Computed values

## B1-phase AlN with In occupying 25% of cation sites, stress-free, one quasi-random Al36In12N48 cell
HSE06 on r²SCAN+rVV10 geometries results
remark: not checked against measurements
valence-band maximum relative to that of the wurtzite phase, aligned at the anions: 0.21 eV
conduction band minimum relative to that of the wurtzite phase, anion-aligned: 1.27 eV

## vacancy–substitutional complex V_Se–Zr_Mo in a freestanding 2H-MoSe2 sheet
r²SCAN+rVV10 results
remark: not checked against measurements
E_bind (isolated defects minus complex) for neutral defects: 0.30 eV

## RuAl (space group Pm-3m), Zn migration by the vacancy mechanism, on Ru's site, paired with a vacancy of Ru, rich limits set by the pure elements or spontaneous vacancies, ignoring other compounds
PBEsol on r²SCAN geometries results
remark: the same calculation in r2SCAN missed its lab check; an upper bound; diffusion in real samples may be far faster
diffusion activation energy at the equilibrium vacancy concentration under Ru-rich conditions: 4.04 eV
diffusion activation energy at the equilibrium vacancy concentration under Al-rich conditions: 2.78 eV

## Ge-N cleavage by F⁻(aq) in Ge(OH)3-NHGe(OH)3 (oxidized Ge nitride surface, cluster model), 3 further explicit waters, etchant at 1 mol/L, associative path
PBE0-D3(BJ)/SMD//B3LYP-D4 results
remark: this method missed its lab check; in ωB97M-V/SMD it lies below a neighboring minimum, so is no barrier from that side
ΔG(TS3, H transfer) vs. separated reactants at 25 °C: 19.3 kJ/mol